Simulation summary

r²SCAN predicts that Be on Si's site next to O on C's site in 4H-SiC in P63mc (in its lowest form at each charge) (remark: not checked against measurements) has an algebraically smallest eigenvalue of Pij, the elastic dipole tensor, in the 0 charge state (positive if the crystal expands) of -7.1 eV, a middle principal value of the elastic dipole tensor Pij at q = 0 (positive = expands the crystal) of -6.2 eV and a largest principal value of the elastic dipole tensor in charge state 0 (positive for lattice expansion) of 2.0 eV.